| Crystal | Space group | Functional | E_f [eV per atom] | measured |
|---|---|---|---|---|
| ZnSb2 | I4122 | r2SCAN+rVV10 | 0.02 | - |
| KLiSn2Te3 | P63mc, hexagonal | HSEsol | -0.64 | - |
| TaBi7H2 | C2/m, monoclinic | r²SCAN | -0.01 | - |
| Si7P8 | C2/m | HSE | -0.15 | - |
| MgCd2P2 | P3m1 | r2SCAN+rVV10 | -0.27 | - |
| Cu3Ag3Sn4Si6P12 | R3m, rhombohedral | HSE | -0.16 | - |
| ScGaO3 | R3c, rhombohedral | r²SCAN | -2.92 | - |
| LiPdH2 | P4/mmm | r²SCAN | -0.35 | - |
| Y3Zn2Al2Si4P | R3m, rhombohedral | r²SCAN | -0.66 | - |
| Ti5Be2B8 | Cmmm, orthorhombic | r²SCAN | -0.93 | - |
| SrNiO2 | Pmmn, orthorhombic | r2SCAN+U | -2.08 | - |
| InNbO4 | P2/c | r2SCANh | -2.52 | - |
| RaIn4Se7 | Pc | r²SCAN | -0.99 | - |
| Ti3Po2O10 | C2/c, monoclinic | r²SCAN | -2.42 | - |
| rock-salt magnesium selenide | - | HSE | -1.40 | formation enthalpy -272 kJ/mol (NaCl type (B1), 298 K) |
| KSrP | P4/nmm, tetragonal | r2SCAN+rVV10 | -0.87 | - |